Calculated properties

MVS gives CuGa2AsSeS (C2221) an electron band mass of 0.17 mₑ.
PET-OMat-S (machine-learned potential) gives MgY2GeO6 (R-3) a lowest optical-branch frequency at the BZ center (negative for an imaginary mode) of 102.2 cm-1.
DFT (PBEsol) gives NbSi (Pm-3m) an E_form of -0.27 eV/atom.
rVV10 gives aluminum monosulfide (P6_3/mmc) (on the lattice of GaS) a lowest optical-branch frequency at the BZ center (negative for an imaginary mode) of 33.08 cm-1.
r²SCAN+D3(BJ) gives BaPtSeO6 (P312) (remark: doubtful) a directional harmonic mean hole mass ⟨1/mh*⟩⁻¹ of 5.445 mₑ.
LAK gives TaMoVCrC2 (P4mm) an electronic density of states near the Fermi level (within about 0.2 eV) of 0.531 states/eV per atom.
r²SCAN-L gives Ti2Ta2C3 (C2/m) an electronic density of states near the Fermi level (within about 0.2 eV) of 0.333 states/eV per atom.
DD-RSH-CAM predicts that Mg2Zn2SeS3 (C2) has a calculated E_gap of 4.38 eV.
PBEsol+DMFT gives MoRu (Pmmn) a calculated E_gap of 0.00 eV. Experiment gives Mo0.5Ru0.5 (alloy) a band gap of 0 eV (a metal, no gap).
DFT (PBEsol) predicts that Cd3Pt4Hg (I4/mmm) has an E_form of -0.26 eV/atom.
DFT (PBEsol) gives K2TeBr4I2 (I4/m) a cell volume per atom of 35.6 Å³ per atom.
vdW-DF2 predicts that TiCu2Al (Fm-3m) has a lowest optical-branch frequency at the BZ center (negative for an imaginary mode) of 131.9 cm-1.
HSE06 hybrid DFT gives CrMoNi8 (P4/m) a bulk modulus of 242 GPa.
r2SCAN meta-GGA gives Ca2Au3Ga (Pmm2) an E_form of -0.76 eV/atom.
DFT (PBEsol) gives Pd2InHf (P4/mmm) (on the lattice of Pd2InAl) an electronic density of states near the Fermi level (within about 0.2 eV) of 0.677 states/eV per atom and a mean Fermi velocity ⟨vF⟩ of 4.605 10⁵ m/s.
r²SCAN+D4 gives Ga5P2As2Sb (R3m) (remark: doubtful: it includes the strain energy of another functional's geometry) an E_form of -0.38 eV/atom.